First-principles data

PBEsol gives an atomically thin sheet of ordered W₀.₅Mo₀.₅S₂ a mean in-plane Young's modulus of the sheet of 140.4 N/m. PBE+D3(BJ) gives NbWMo2Se8 [Imm2] (+0.75% biaxial strain in the (010) plane) a lattice constant a of 3.343 Å, a lattice constant b of 25.16 Å, a lattice constant c of 5.788 Å, a density of 7.507 g/cm³, a mean distance to the nearest neighbour of 2.543 Å and a shortest distance from Se to its first shell of neighbours of 2.535 Å. PBE predicts that Na₂NiF₆ [Fm-3m, No. 225] has a volume of 12.6 Å³/atom. PBEsol predicts that ZnInAl [P4mm] has a volume of 19.8 Å³/atom. PET-OMat-S (machine-learned potential) predicts that ordered SnSe₀.₅Te₀.₅ [R-3m, No. 166] has a volume of 30.2 Å³/atom. PBEsol predicts that GaBP₂ [P3m1, No. 156] (-0.8% biaxial strain in the (0001) plane) has a lattice constant a of 3.460 Å, a lattice constant c of 5.920 Å, a density of 3.855 g/cm³, a mean distance to the nearest neighbour of 2.068 Å, a shortest distance from P to its first shell of neighbours of 1.973 Å and a longest distance from P to its first shell of neighbours of 2.330 Å. PBE+U gives K2VW5O18 [Cmmm] a largest spin moment on one atom of 0.960 μB. PET-OMAD-S (machine-learned potential) predicts that La₄AgAlSn₂ [C2/m, No. 12] has a lowest optical phonon at the zone centre (negative if imaginary) of 64.45 cm⁻¹. r²SCAN+D3(BJ) gives ordered InP₀.₂As₀.₈ [R3m, No. 160] a calculated smallest direct gap of 0.268 eV. LDA gives GaAl2N3 [C222] (+2% biaxial strain in the (100) plane) a hole mass (harmonic mean over directions) of 0.581 m_e. WC gives NaBiF₂Br₂ [P4mm, No. 99] (+2% biaxial strain in the (001) plane) a calculated band gap of 1.64 eV. HSE06@PBE predicts that ZrHfO4 [P4/mmm] (at 15 GPa) has a calculated band gap of 5.48 eV. MACE-MPA-0 (machine-learned potential) predicts that Fe2Ni [Fd-3m] has an energy relative to the I4/mmm structure of 193.6 meV/atom. r2SCAN gives LuScSi₂O₇ [C2, No. 5] a mean electron mass of 2.17 m_e. r²SCAN+rVV10 gives ordered Zr₀.₅Ti₀.₅C [R-3m, No. 166] a volume of 11.6 Å³/atom. PBE predicts that SiC₄ [R3m, No. 160] has an energy of formation of 0.36 eV/atom.